First-principles data

r2SCAN+rVV10 gives CoNi2Mn (R-3m) a net moment of 1.72 μB/atom.